First-principles data

formula & space group & case & functional & calculated bandgap energy [eV] \\
\hline
tetragonal CdPb$_{3}$S$_{2}$SeTe & I4mm & in the MgPb$_{3}$S$_{2}$SeTe lattice & hybrid DFT (HSE06) & 0.25 \\